{"compound": "HgSc3O", "space_group": "Pm-3m, no. 221", "method": "r2SCAN", "avg. Bader vol. (Sc) [Å3]": 11.8, "avg. Bader vol. (Hg) [Å3]": 37.5, "avg. Bader vol. (O) [Å3]": 12.0}
{"compound": "IrNiFe2", "space_group": "Pmmm, no. 47", "method": "r2SCAN", "unscreened plasma energy of the conduction electrons [eV]": 3.69, "lowest principal unscreened plasma frequency [eV]": 2.40, "percentage of solar radiation absorbed by an opaque slab [%]": 37, "T_vis of a 10 nm film [%]": 9, "hyperbolic window width [eV]": 0.00, "interband ε2 averaged over 800–2500 nm": 38}